Simulation summary

When a Sn<sub>Pd</sub> center (11-fold site) in trigonal Pd<sub>2</sub>Ge (P31m) (1/18 substitution) is calculated with HSE06, the near-Fermi-level density of states (DOS, window half-width ≈ 0.4 eV) is 0.185 states/eV per atom.
When a Cl<sub>S</sub> center (site 3 of 3) in hexagonal La<sub>3</sub>TiAlS<sub>7</sub> (P6<sub>3</sub>) (1/14 substitution) is calculated with r²SCAN, the lattice parameter a is 10.14 Å, the c-axis lattice parameter is 6.252 Å, the average nearest-neighbor distance at the doped site is 2.328 Å and the volumetric strain based on volume per atom is -0.291 %.
When Lu substituting for Nb in NbIr (P4/mmm) (25% Lu) is calculated with r²SCAN, the near-Fermi-level density of states (DOS, window half-width ≈ 0.4 eV) is 0.834 states/eV per atom.
We ran r²SCAN on a (001) slab of orthorhombic Ce<sub>2</sub>Ni<sub>2</sub>Sn (Immm) (3.9 Å thick) and found that its theoretical band gap E<sub>g</sub> is 0.0 eV.
When a (010) slab of monoclinic SrAgBiSe<sub>3</sub> (P2<sub>1</sub>/m) (10.4 Å thick) is calculated with HISS+SOC, the E<sub>vac</sub> − E<sub>CBM</sub> is 4.1 eV.
We ran rVV10 on an isolated sheet of monoclinic TaCoTe<sub>2</sub> (P2<sub>1</sub>/c) (2-layer stack) and found that its cleaving energy is 0.5 J m-2.
When a Co<sub>i</sub><sup>×</sup> center in trigonal Zr<sub>6</sub>CoAs<sub>2</sub> (P31m) (cell size N<sub>atoms</sub> = 27) is calculated with PBEsol, the near-Fermi-level density of states (DOS, window half-width ≈ 0.4 eV) is 0.805 states/eV per atom.
When B substituting for Zn (site 2 of 6) in CdZn6S7 (R3m) (1 in 18) is calculated with HSE06 (remark: doubtful: it includes the strain energy of another functional's geometry), the substitutional energy is 4.1 eV.
When Se substituting for S (site 4 of 4) in In3GaS4 (Pm) (1 in 16) is calculated with HSE06, the substitutional energy is 0.2 eV.
We ran HSE12s on a Si<sub>Sn</sub> center in hexagonal Mn<sub>3</sub>Sn (1/6 substitution) and found that its near-Fermi-level density of states (DOS, window half-width ≈ 0.4 eV) is 0.458 states/eV per atom, its spin polarization P close to the Fermi level is -59.88 %, its total spin magnetic moment of the cell is 75.31 μB and its maximum atom-resolved spin moment is 4.295 μB.
We ran HLE16 on the (10-10) surface of Rb2PuCl6 (P-3m1) (12.5 Å film) and found that its net magnetic moment μ is 0.4 μ_B/atom.
We ran SevenNet-0 (machine-learned potential) on MgZrSb (P4/nmm) and found that its heat of formation is -0.4 eV atom⁻¹.
When a (110) slab of monoclinic FeCr<sub>2</sub>Se<sub>4</sub> (C2/m) (6.8 Å thick) is calculated with HSE06 (remark: doubtful: the run may have ended in a false, metastable or unconverged electronic or spin state), the near-Fermi-level density of states (DOS, window half-width ≈ 0.2 eV) is 0.103 states/eV per atom, the spin polarization P close to the Fermi level is 99.94 % and the maximum atom-resolved spin moment is 3.232 μB.
When a film, in (001) orientation, of MgRuO<sub>4</sub> (film thickness ca. 8 Å, Miller indices {101} referred to the underlying tetragonal lattice) is calculated with LDA, the near-Fermi-level density of states (DOS, window half-width ≈ 0.2 eV) is 0.854 states/eV per atom.
We ran PBEsol+D3(BJ) on a (010) slab of orthorhombic silver selenide (Ag<sub>2</sub>Se) (Pnma) (4.8 Å thick) and found that its E<sub>vac</sub> − E<sub>VBM</sub> is 5.5 eV.
We ran HSE12 on a Sb<sub>Sn</sub> center (site 2 of 2) in tetragonal CaPd<sub>12</sub>Sn<sub>3</sub> (P4/mmm) (1/6 substitution) and found that its near-Fermi-level density of states (DOS, window half-width ≈ 0.4 eV) is 0.189 states/eV per atom.
When triclinic SnSi<sub>4</sub>CGe<sub>4</sub> (P1) is calculated with r²SCAN, the harmonic average of the effective mass of holes over crystal directions is 0.162 m0 and the mixing energy relative to Si<sub>5</sub>CGe<sub>4</sub> and Sn<sub>5</sub>CGe<sub>4</sub> in the I-4 structure is 10.17 meV per atom.
When vanadium incorporated on the Zn sublattice in monoclinic zinc molybdate (ZnMoO<sub>4</sub>) (P2/c) (1/4 substitution) is calculated with PBEsol, the total spin magnetic moment of the cell is 3 μB and the maximum atom-resolved spin moment is 1.506 μB.
When tetragonal cobalt digermanide (CoGe<sub>2</sub>) (I4/mcm) is calculated with BLYP (remark: doubtful: it includes the strain energy of another functional's geometry), the heat of formation is 0.2 eV atom⁻¹.
When a V<sub>In</sub><sup>×</sup> center (site 3 of 5) in orthorhombic In<sub>5</sub>GaP<sub>5</sub>As (Pmm2) (24 atoms per supercell, pure elements as reference) is calculated with PET-OMat-S (machine-learned potential), the E<sub>f</sub> is 3.9 eV.
When an isolated sheet of orthorhombic ordered GeSe<sub>0.5</sub>Te<sub>0.5</sub> (Pmc2<sub>1</sub>) (2-layer stack) is calculated with r2SCAN+rVV10 (remark: doubtful: the cells may differ in a second way, such as a distortion that only some of them made, so their differences needn't come from the stated change), the cleaving energy is 0.5 J m-2.
When an Ag<sub>Pt</sub> center (next to 6 Pt and 6 Rh) in tetragonal Rh<sub>3</sub>Pt<sub>5</sub> (I4/mmm) (1/20 substitution) is calculated with PBEsol, the near-Fermi-level density of states (DOS, window half-width ≈ 0.4 eV) is 1.538 states/eV per atom.
We ran r²SCAN on tetragonal CuInGa<sub>4</sub>Se<sub>8</sub> (P-42m) and found that its lattice parameter a is 5.490 Å and its c-axis lattice parameter is 11.46 Å.
When monoclinic TiV<sub>2</sub>Se<sub>6</sub> (C2/m) is calculated with r2SCAN+D3(BJ), the net magnetic moment μ is 0.3 μ_B/atom.